At the GGA-PBE level, Ge3Si5C5Sn3 (R3m, #160) (+3% biaxial strain parallel to (0001)) shows a near-Fermi-level density of states (DOS, window half-width ≈ 0.4 eV) of 0.097 states/eV per atom, an E_strain of 18.70 meV per atom and a mean in-plane normal stress in the tension-positive convention of 5.902 GPa. At the GGA-PBE level, MnFeTi4O8 (F-43m) (+2% biaxial strain in the (001) plane) shows a near-Fermi-level density of states (DOS, window half-width ≈ 0.4 eV) of 0.602 states/eV per atom, a spin polarization near the Fermi level of -52.40 % and a largest on-site spin moment of 4.017 μ_B. According to GGA-PBEsol, ZrTi3S4Se4 (P3m1, #156) has a near-Fermi-level density of states (DOS, window half-width ≈ 0.4 eV) of 0.280 states/eV per atom. At the GGA-PBE level, Os2Al3C (Pmn21, #31) (P = 8 GPa) shows a near-Fermi-level density of states (DOS, window half-width ≈ 0.4 eV) of 0.537 states/eV per atom.